Formula	System	Theory	Harmonic mean of the directional hole effective masses [m_e]
MoSSe	two-dimensional (2D) nanosheet	DFT-PBEsol	0.653